Computed values

[SevenNet-l3i5+D3(BJ) (machine-learned potential)] Zn2MgO3 (Cm, no. 8): ΔE relative to the Cmc21 ordered structure (33% unlike pairs) = -1.922 meV/atom